Computed values

At the r2SCAN+SOC level, Zn on the Ga site in MgZrGa2 [P4/mmm] (substituted fraction x = 1/16) shows a substitution energy of 0.17 eV.
At the HSE12 level, the (010) surface plane of KNa2P [Pmmn] (9.6 Å slab) shows a calculated VBM–CBM gap of 1.13 eV.